DFT results

crystal, symmetry, case, expt., functional, result
Sr2MgGa3Al4, "C222, No. 21", "Li replacing Ga (5-fold site), 1 in 9", -, r2SCAN meta-GGA, a 6.195 Å; lattice parameter b 6.184 Å; unit-cell parameter c 11.48 Å; average distance from the dopant site to its 5 nearest neighbors 2.653 Å; change in average atomic volume 0.371 %
TiNb3, "Fm-3m, No. 225", -, -, r2SCAN meta-GGA, a 6.572 Å; ρ 7.643 g/cm³; average nearest-neighbour interatomic distance 2.846 Å; smallest interatomic separation 2.846 Å
MnFe2Co2Ni7, "P4/mmm, No. 123", "Ga replacing Fe, 1 in 8", -, DFT (PBEsol), a 3.479 Å; unit-cell parameter c 10.59 Å; average distance from the dopant site to its 12 nearest neighbors 2.491 Å; change in average atomic volume 0.190 %
rhombohedral LiNbO3, "R3c, No. 161", "Te replacing Nb, 25% Te", -, r2SCAN meta-GGA, a 5.149 Å; unit-cell parameter c 13.93 Å; average distance from the dopant site to its 6 nearest neighbors 2.044 Å; change in average atomic volume 0.763 %
D022 TaPd3, -, "Re replacing Pd (site 2 of 2), 6.67% Re", -, r2SCAN meta-GGA, a 3.940 Å; unit-cell parameter c 7.868 Å; average distance from the dopant site to its 12 nearest neighbors 2.767 Å; change in average atomic volume 0.568 %
NbPt6In, "P4/mmm, No. 123", "W replacing Nb, 1 in 4", -, r2SCAN meta-GGA, a 3.990 Å; unit-cell parameter c 7.990 Å; average distance from the dopant site to its 12 nearest neighbors 2.763 Å; change in average atomic volume -0.230 %
CsBC2F8, "P2_1/m, No. 11", "O replacing F (site 2 of 5), 1 in 16", -, r2SCAN meta-GGA, a 5.990 Å; lattice parameter b 7.496 Å; unit-cell parameter c 8.048 Å; mean distance between the dopant and the closest atom 1.231 Å; change in average atomic volume 0.399 %
YB4, "P4/mbm, No. 127", "N replacing B (site 1 of 3), 1 in 32", -, r2SCAN meta-GGA, a 7.112 Å; unit-cell parameter c 3.974 Å; average distance from the dopant site to its 5 nearest neighbors 1.738 Å; change in average atomic volume -0.856 %
Nb5Se4, I4/m, "Zn substituting for Nb (7-fold site), 1 in 15", -, r2SCAN meta-GGA, a 9.886 Å; unit-cell parameter c 3.514 Å; average distance from the dopant site to its 7 nearest neighbors 2.692 Å; change in average atomic volume 0.712 %
Ti2IrCo, "R-3m, No. 166", -, -, r2SCAN meta-GGA, a 4.319 Å; unit-cell parameter c 10.58 Å
Sr2Rh3Zn, R-3m, -, -, r2SCAN meta-GGA, a 5.586 Å; unit-cell parameter c 12.76 Å
Al8P2As3Sb3, "Cm, No. 8", -, -, r2SCAN meta-GGA, a 26.91 Å; lattice parameter b 4.109 Å; unit-cell parameter c 7.122 Å
MgPd2Ga, "P4/mmm, No. 123", "Li replacing Ga, 1 in 8", -, r2SCAN meta-GGA, a 4.214 Å; unit-cell parameter c 3.352 Å; average distance from the dopant site to its 8 nearest neighbors 2.747 Å; change in average atomic volume -0.178 %
Al2B4N5P, "P1, No. 1", "S replacing N (site 2 of 3), 1 in 15", -, r2SCAN+D3(BJ), a 4.920 Å; lattice parameter b 4.927 Å; unit-cell parameter c 7.124 Å; average distance from the dopant site to its 3 nearest neighbors 1.834 Å; change in average atomic volume 4.043 %
TiO2-II, -, "Co replacing Ti, 25% Co", -, r2SCAN meta-GGA, a 4.455 Å; lattice parameter b 5.402 Å; unit-cell parameter c 4.886 Å; average distance from the dopant site to its 6 nearest neighbors 1.875 Å; change in average atomic volume -4.155 %
TiNb2Cu, P4mm, "V substituting for Ti, 1 in 8", -, r2SCAN meta-GGA, a 3.283 Å; unit-cell parameter c 5.966 Å; average distance from the dopant site to its 14 nearest neighbors 2.912 Å; change in average atomic volume -0.620 %
Ca2Ag5Zn5, "Pmmm, No. 47", -, -, r2SCAN meta-GGA, a 4.470 Å; lattice parameter b 5.309 Å; unit-cell parameter c 9.498 Å
NbMoS2Se2, "Imm2, No. 44", "I replacing S (next to 3 Nb), 12.5% I", -, r2SCAN+rVV10, a 3.340 Å; lattice parameter b 25.99 Å; unit-cell parameter c 5.774 Å; average distance from the dopant site to its 3 nearest neighbors 2.837 Å; change in average atomic volume 3.354 %
Sc2GaAlN4, "I-4, No. 82", -, -, r2SCAN meta-GGA, a 4.691 Å; unit-cell parameter c 9.151 Å
V3C, "Cmcm, No. 63", "Nb replacing vanadium (15-fold site), 1 in 18", -, r2SCAN meta-GGA, a 2.999 Å; lattice parameter b 8.546 Å; unit-cell parameter c 6.819 Å; average distance from the dopant site to its 15 nearest neighbors 2.712 Å; change in average atomic volume 1.861 %
Mg4LaZn8, "C2/m, No. 12", "Li replacing Mg, 1 in 8", -, r2SCAN meta-GGA, a 10.69 Å; lattice parameter b 9.318 Å; unit-cell parameter c 5.190 Å; average distance from the dopant site to its 14 nearest neighbors 2.999 Å; change in average atomic volume -0.836 %
Mg6CoNiAu4, "I4/mmm, No. 139", -, -, r2SCAN meta-GGA, a 4.585 Å; unit-cell parameter c 18.66 Å; average distance from Ni to its 8 nearest neighbors 2.701 Å
Pb2TiNbO6, "P4/mmm, No. 123", "Bi replacing Pb, 1 in 8", -, r2SCAN meta-GGA, a 4.019 Å; unit-cell parameter c 7.999 Å; average distance from the dopant site to its 12 nearest neighbors 2.822 Å; change in average atomic volume 0.874 %
LaYAgCu, P4mm, "Zn substituting for Cu, 1 in 8", -, r2SCAN meta-GGA, a 3.607 Å; unit-cell parameter c 7.410 Å; average distance from the dopant site to its 13 nearest neighbors 3.292 Å; change in average atomic volume 0.477 %
BaTiO3, "C222_1, No. 20", "Sc replacing Ti (site 2 of 2), 1 in 6", -, r2SCAN meta-GGA, a 5.774 Å; lattice parameter b 9.972 Å; unit-cell parameter c 14.20 Å; average distance from the dopant site to its 6 nearest neighbors 2.089 Å; change in average atomic volume 2.332 %
Ga2B4As3Sb3, "P3m1, No. 156", "Be replacing B (site 3 of 4), 1 in 12", -, r2SCAN meta-GGA, a 3.775 Å; unit-cell parameter c 18.59 Å; average distance from the dopant site to its 4 nearest neighbors 2.357 Å; change in average atomic volume 1.055 %
Y2BiO2, "I4/mmm, No. 139", -, "a = 3.873, c = 13.247 Å (powder)", r2SCAN meta-GGA, a 3.868 Å; unit-cell parameter c 13.49 Å
cubic Laves phase ScNi2, -, "Mg replacing Sc, 1 in 8", -, r2SCAN meta-GGA, a 6.841 Å; average distance from the dopant site to its 16 nearest neighbors 2.858 Å; change in average atomic volume -0.596 %
Cs2MnSnTe4, "P-1, No. 2", "Bi replacing Mn, 1 in 4", -, r2SCAN meta-GGA, a 6.999 Å; lattice parameter b 8.496 Å; unit-cell parameter c 13.62 Å; average distance from the dopant site to its 4 nearest neighbors 3.014 Å; change in average atomic volume 2.851 %
SrCa3Pt, "Pm-3m, No. 221", "Ag replacing Pt, 12.5% Ag", -, r2SCAN meta-GGA, a 5.741 Å; average distance from the dopant site to its 6 nearest neighbors 2.967 Å; change in average atomic volume 1.466 %
Sc2SbBi, "R-3m, No. 166", -, -, r2SCAN meta-GGA, a 4.202 Å; unit-cell parameter c 20.62 Å
MgCd3S2Se2, "Fmm2, No. 42", "As replacing S, 1 in 8", -, r2SCAN meta-GGA, a 8.501 Å; lattice parameter b 8.525 Å; unit-cell parameter c 11.75 Å; average distance from the dopant site to its 4 nearest neighbors 2.616 Å; change in average atomic volume 0.914 %